Simulation summary

Formula, Case, Method, Remark, C_Q(⁷¹Ga) [MHz], Electric-field-gradient (EFG) asymmetry η
amorphous InGaZnO4, "Ga atom (bonded to 4 O; 2.52 Å from the defect) at interstitial H (charge -1; as a hydroxyl; nearest metals Ga at 2.3 Å, Ga at 2.5 Å, Zn at 2.8 Å, In at 2.9 Å and In at 3.0 Å)", r²SCAN, "such values missed their lab check; a learned potential made the glass; it may ionize in a larger cell; metals trap two of the electrons, and in HSE06 such forms are almost never as stable as charge +1; includes a lasting rearrangement of the glass", 14.2, 0.19